Formula	Symmetry	Case	Method	Remark	Result
tetragonal Ta<sub>2</sub>MoAlN<sub>2</sub>	#129	-	HSE06	-	heat of formation -0.71 eV per atom
rhombohedral zirconium(IV) sulfide	#166	ε<sub>biax</sub> = +1% in the (0001) plane	vdW-DF-cx	-	calculated E<sub>g</sub>^dir 1.393 eV
hexagonal ZrAgZn	#187	-	r²SCAN	-	mass per unit volume 8.259 g/cm³; average nearest-neighbor distance 2.738 Å; cell length a 4.600 Å; c lattice constant 2.901 Å; mean distance d<sub>avg</sub> of the 3 nearest atoms from the Zn site 2.656 Å
tetragonal NiAu	#129	-	EAM (force field)	-	average volume per atom 14.0 Å^3/atom
orthorhombic Ca<sub>2</sub>PdNiZn	#44	+3% (001) biaxial strain, out-of-plane dimension fixed	HSE12s	-	density of states within about 0.2 eV of the Fermi energy 0.361 states/eV per atom; energy relative to the unstrained structure 14.09 meV per atom; mean in-plane normal stress in the tension-positive convention 3.412 GPa
monoclinic Rb<sub>2</sub>CaThSe<sub>4</sub>	#10	-	PET-MAD-S 1.6+D3(BJ) (machine-learned potential)	-	B<sub>0</sub> 36 GPa
trigonal TaNbN<sub>2</sub>	#157	-	r²SCAN	-	average volume per atom 11.4 Å^3/atom
rhombohedral SrAuZnGa	#160	-	PBEsol	-	heat of formation -0.44 eV per atom
rhombohedral magnesium cyanamide	#166	ε<sub>biax</sub> = -0.5% in the (11-20) plane	HSE06	-	average volume per atom 10.8 Å^3/atom
Mn2FePb	F-43m	-	r²SCAN	not the ground state	density of states within about 0.2 eV of the Fermi energy 1.088 states/eV per atom; average Fermi velocity 2.458 10⁵ m/s; spin polarisation near the Fermi level -72.24 %; maximum local spin moment 3.930 Bohr magnetons
tetragonal Li<sub>2</sub>BeSiTe<sub>4</sub>	#82	-	HISS	without LO-TO splitting	maximum zone-center phonon frequency (no LO-TO splitting) 453 cm-1
monoclinic Hf<sub>2</sub>SnPtS<sub>8</sub>	#12	-	PBEsol	doubtful	mean high-frequency relative permittivity 10.04; n<sub>∞</sub> (orientational average) 3.169
tetragonal TiCuAl	#129	constrained to the VCuAl lattice	r²SCAN	-	average nearest-neighbor distance 2.530 Å; mean distance d<sub>avg</sub> of the 14 nearest atoms from the Ti site 2.829 Å
rhombohedral TiNiSi<sub>4</sub>	#166	+1.5% [11-20] uniaxial strain, lateral dimensions fixed	r²SCAN	-	average nearest-neighbor distance 2.356 Å; d<sub>min</sub>(Si–first shell) 2.272 Å; longest Si–neighbour distance in the first coordination sphere 2.984 Å
CdI2-type vanadium diiodide	#164	-	r2SCAN+rVV10	-	average volume per atom 32.2 Å^3/atom
CsPb2F5	I4/mmm	-	optB86b-vdW	-	directional harmonic mean hole mass ⟨1/m<sub>h</sub>*⟩⁻¹ 0.874 mₑ